r²SCAN+SOC gives the (110) cubic AgPd₂Sb surface [Fm-3m] (11.4 Å film) an E_surf of 0.8 J/m^2.